DFT results

## NbTi7N8 in C2/m, neutral v_Ti (site 2 of 4), 32-atom cell
optB88-vdW results
DOS near E_F (about ±0.4 eV): 0.386 states/eV per atom

## BaCaCd4Sb4 in P2/m, Ga substituting for Cd (7-fold site), 25% Ga
rSCAN results
DOS near E_F (about ±0.4 eV): 0.178 states/eV per atom

## Al3Ga3NiCoPt2 in Pm
DFT (LDA) results
DOS near E_F (about ±0.4 eV): 0.316 states/eV per atom
formation energy referenced to the Pm phases of Pt2Ni2Ga3Al3 and Pt2Co2Ga3Al3: -5.135 meV atom⁻¹

## AlInB4N3P3 in Cm
DFT (LDA) results
DOS near E_F (about ±0.4 eV): 0.131 states/eV per atom

## AuCdSb in F-43m
DFT-PBEsol results
DOS near E_F (about ±0.4 eV): 0.293 states/eV per atom

## BeFeNiSi in F-43m
DFT-PBEsol results
DOS near E_F (about ±0.4 eV): 0.457 states/eV per atom

## AlIrY in Imma
DFT-PBE results
DOS near E_F (about ±0.4 eV): 0.623 states/eV per atom

## Ga2Li3Ag3 in P-6m2
DFT-PBEsol results
DOS near E_F (about ±0.4 eV): 0.343 states/eV per atom

## NiPtGe in Pmmn, Cu_Ni, 25% Cu
DFT (LDA) results
DOS near E_F (about ±0.4 eV): 0.435 states/eV per atom

## (11-20)-oriented RhGe surface in P63mc, 5.6 Å film
DFT-PBE results
DOS near E_F (about ±0.4 eV): 0.752 states/eV per atom

## Ir3Mn3La2Ge4 in P2/m, In_Ge, 25% In
WC results
DOS near E_F (about ±0.4 eV): 0.670 states/eV per atom
degree of spin polarisation around E_F: -39.12 %
total magnetic moment per cell: 7.683 μB
maximum spin magnetic moment on a single atom: 2.765 μB

## La2Ir2I in P63/mmc, neutral Ir-on-I antisite, 30-atom cell
optB88-vdW results
remark: doubtful: the average over energy may be far from the value at the Fermi level itself, and can even change the other way
DOS near E_F (about ±0.4 eV): 0.587 states/eV per atom

## body-centered cubic Mo, Hf_Mo, 1 in 32
LAK results
DOS near E_F (about ±0.4 eV): 0.526 states/eV per atom

## tetragonal Al3Zr, Ga_Al (site 2 of 3), 4.17% Ga
DFT-PBE results
DOS near E_F (about ±0.4 eV): 0.267 states/eV per atom

## C15 HfV2 in Fd-3m, Sc substituting for Hf, 1 in 8
DFT-PBEsol results
remark: doubtful
DOS near E_F (about ±0.4 eV): 1.804 states/eV per atom

## CsCl-type AlRu, neutral Al_Ru, 32-atom cell
DFT-r2SCAN results
DOS near E_F (about ±0.4 eV): 0.590 states/eV per atom